DFT results

| formula | symmetry | system | method | remark | result |
|---|---|---|---|---|---|
| Cu$_8$Ir | I4/mmm | (110) facet, 10.8 Å thick film | HSE | - | DOS within ~0.2 eV of E$_F$ 0.213 states/eV per atom |
| Cu$_2$NiPd$_3$ | P4/mmm | (110) facet, 6.2 Å thick film | GGA-PBEsol | - | DOS within ~0.2 eV of E$_F$ 0.981 states/eV per atom; spin polarization ratio near the Fermi energy -61.52 %; largest on-site spin moment 0.997 μ_B |
| Mo$_3$TiTe$_8$ | Pmm2 | neutral interstitial fluorine (F$_{\mathrm{i}}$), 24 atoms per supercell | LDA | - | DOS within ~0.4 eV of E$_F$ 0.349 states/eV per atom |
| Fe2Ir3Zn | P4/mmm | (101) surface, 7.8 Å film | HSE | - | DOS within ~0.2 eV of E$_F$ 0.507 states/eV per atom; spin polarization ratio near the Fermi energy -14.84 %; largest on-site spin moment 3.447 μ_B |
| Sr2ZrTiO6 | I4/m | (100) surface, 8.4 Å film | r²SCAN | - | VBM depth below vacuum 6.3 eV |
| CuAl4 | R-3m | (11-20) surface, 11.2 Å film | LDA | - | electron work function 4.1 eV |
| Al$_7$Ag$_5$Y | C2 | neutral aluminum-on-silver antisite defect (Al$_{\mathrm{Ag}}$) (next to 4 Ag and 6 Al), 26-atom supercell, elemental reference states | r²SCAN | - | defect formation enthalpy ΔH$_f$ 0.3 eV |
| In2GaTe3 | C2/m | - | GGA-PBEsol | - | DOS within ~0.4 eV of E$_F$ 0.414 states/eV per atom |
| Ni$_3$Zr$_5$ | P$\bar{4}$m2 | - | EAM (force field) | - | mean atomic volume 18 Å3/atom |
| Al$_4$RuNbTi$_2$ | Pmmm | tantalum-on-niobium substitution (Ta$_{\mathrm{Nb}}$), sublattice concentration 1/4 | GGA-PBEsol | - | DOS within ~0.4 eV of E$_F$ 0.642 states/eV per atom |
| Al$_3$InSc$_2$N$_6$ | P$\bar{3}$m1 | germanium-on-aluminum substitution (Ge$_{\mathrm{Al}}$) (site 2 of 2), sublattice concentration 1/12 | vdW-DF-cx | doubtful: it includes the strain energy of another functional's geometry | substitutional energy 3.7 eV |
| ordered Cd$_{0.5}$Hg$_{0.5}$S$_{0.75}$Te$_{0.25}$ | Pm | - | r²SCAN | - | lattice parameter a 7.023 Å; lattice parameter b 4.289 Å; cell length c 7.445 Å |
| Al$_2$InP$_2$Sb | I$\bar{4}$m2 | (100) facet, 8.2 Å thick film | HSE | - | VBM depth below vacuum 5.3 eV |
| Ni$_2$MgO$_4$ | Cmcm | - | r2SCAN+rVV10 | - | DOS within ~0.4 eV of E$_F$ 0.217 states/eV per atom; spin polarization ratio near the Fermi energy 97.97 %; largest on-site spin moment 0.947 μ_B |
| cubic CdSe | F$\bar{4}$3m | tin-on-cadmium substitution (Sn$_{\mathrm{Cd}}$), sublattice concentration 1/16 | r²SCAN | - | lattice parameter a 6.171 Å; doped-site bond distance d$_{avg}$, averaged over the 4 nearest neighbours 2.864 Å; ΔV/V (per-atom volumes) 1.840 % |
| BSe | - | Si substituting for B in a sheet, 1 in 32 | HSE | doubtful | electron work function 2.6 eV |
| ordered CdS$_{0.6}$Se$_{0.4}$ | Cm | phosphorus-on-sulfur substitution (P$_{\mathrm{S}}$) (site 1 of 2), sublattice concentration 1/9 | GGA-PBEsol | doubtful | total spin magnetic moment of the cell 0.166 μ_B; largest on-site spin moment 0.040 μ_B |
| CdTl$_2$GeS$_4$ | I$\bar{4}$2m | (001) facet, 6.5 Å thick film | HSE | - | computed E$_g$^dir 0.810 eV |
| Sb$_2$Se$_3$ | P2$_1$/m | (010) facet, 8.0 Å thick film | HSE | - | surface energy per unit area 0.1 J m⁻² |
| Ir$_6$HfSi$_4$ | P$\bar{6}$m2 | - | vdW-DF-cx | - | DOS within ~0.4 eV of E$_F$ 0.387 states/eV per atom |
| AlGa$_2$Ni$_2$ | P$\bar{3}$m1 | (11$\bar{2}$0) facet, 8.0 Å thick film | HSE | - | DOS within ~0.2 eV of E$_F$ 0.324 states/eV per atom |
| Sn$_4$Co$_3$ | R$\bar{3}$m | (0001) facet, 8.8 Å thick film | r2SCAN+rVV10 | - | DOS within ~0.2 eV of E$_F$ 0.709 states/eV per atom |
| NiSe$_2$ | - | freestanding sheet | MS1 | - | VBM depth below vacuum 5.0 eV |
| Cu$_2$GeSeS$_2$ | Cc | - | SevenNet-0+D3(BJ) (machine-learned potential) | - | mean atomic volume 19 Å3/atom |
| Ag1 Ba1 Bi1 S3 | P21/m, no. 11 | - | GGA-PBEsol | - | E$_f$ -0.9 eV per atom |
| ordered Ta$_{0.5}$Nb$_{1.5}$C | Pmn2$_1$ | - | GGA-PBEsol | without LO-TO splitting | ω$_{max}$(Γ) 682 cm^-1 |
| Ca4Ag3Ge | R-3m | neutral Ag-on-Ge antisite, 32-atom cell, from the pure elements | MACE-MPA-0 (machine-learned potential) | - | defect formation enthalpy ΔH$_f$ 0.7 eV |
| Pt$_2$SnSSe$_5$ | P3m1 | - | rev-vdW-DF2 | - | computed energy separation between the highest filled and lowest empty states 0.064 eV |
| GaHf$_2$N | R3m | (11$\bar{2}$0) facet, 7.9 Å thick film | r²SCAN | - | DOS within ~0.2 eV of E$_F$ 0.560 states/eV per atom |
| Hg$_3$BeTe$_2$S$_2$ | Amm2 | - | r²SCAN | doubtful: the cell and its end members may not have kept one structure | formation energy referenced to the Amm2 phases of BeHg$_3$Te$_4$ and BeHg$_3$S$_4$ 55.05 meV per atom |
| CoNi3Pt4 | P1 | - | GGA-PBEsol | - | DOS within ~0.4 eV of E$_F$ 1.353 states/eV per atom; spin polarization ratio near the Fermi energy -44.66 %; largest on-site spin moment 1.935 μ_B; formation energy referenced to the C2/m phases of NiPt and CoPt -0.047 meV per atom |
| Ni$_5$Pt$_3$Ge$_3$Si$_5$ | Cm | cobalt-on-nickel substitution (Co$_{\mathrm{Ni}}$) (next to 3 Ge, 3 Ni, 1 Pt and 3 Si), sublattice concentration 1/10 | GGA-PBEsol | - | substitutional energy -0.2 eV |